[transition-state theory on optB88-vdW//r2SCAN+rVV10] amorphous MoO3 with 4.1 OH per nm² (a model of molybdenum's native oxide), MoCl5 adsorbed on a full inhibitor layer of butylphosphonic acid (bound by BuPO3H2 + OH* → PC4H10O3* + H2O; 3.4 per nm²), less one molecule per cell,, 1.46 nm² cell (remark: not checked against measurements; one patch of a glass that a learned potential made; the reference layer relaxed to a lower form; with estimated vibrations): Arrhenius parameter Ea of molecular desorption at 400 °C = 1.06 eV, log10 of the rate coefficient for molecular desorption in s⁻¹ at 250 °C = 7.1, log10 of the rate coefficient for molecular desorption in s⁻¹ at 400 °C = 9.4, log10 of the rate coefficient for molecular desorption in s⁻¹ at 550 °C = 10.8
[rev-vdW-DF2//r2SCAN+rVV10] bare cubic TaN(100), distorted, pentakis(dimethylamido)tantalum adsorbed, 1.54 nm² cell (remark: not checked against measurements; its electronic state is in doubt; the adsorbed molecule has a nearly broken bond; the ideal slab's distortion is peculiar to this cell): molecular adsorption energy (negative if bound) = -2.14 eV
[r2SCAN+rVV10] amorphous InGaZnO4 with 6.9 OH per nm², methoxo(methyl)bis(methylcyclopentadienyl)hafnium adsorbed, 1.16 nm² cell (remark: one patch of a glass that a learned potential made; the slab has a lower form): adsorption-induced change in cell dipole moment, positive with the positive end outward = 0.18 e Å, zero-point energy correction to the adsorption energy = 0.14 eV, entropy change on adsorption (harmonic approximation, 250 °C, 1 bar) = -274 J/(mol K)
[ωB97M-V//r2SCAN+rVV10] amorphous HfO2 surface with an OH density of 6.7 nm⁻², reaction O-H* + Hf(NEtMe)4 → O-Hf(NEtMe)3* + HNEtMe (Hf(NEtMe)4 = tetrakis(ethylmethylamido)hafnium) at a full inhibitor layer of bis(dimethylamino)dimethylsilane (bound by SiMe2(NMe2)2 + H* → SiC4H12N* + C2H7N; 1.7 per nm²), 1.19 nm² periodic slab model (remark: not checked against measurements; a surface atom is drawn up, over an unknown barrier; an unconfirmed saddle; one patch of a glass that a learned potential made): ETS relative to the separated reactants = 0.60 eV, increase in TS energy caused by the inhibitor, relative to the uninhibited surface, each at its best site = 2.85 eV